DFT results

When an NbOI2-type monolayer of TaOI2 (in a form with no polar shift, on the polar form's lattice) is calculated with DFT-LDA (remark: not checked against measurements; it has no polar well), the total energy with respect to the polar structure is 0.0 meV per 8-atom cell.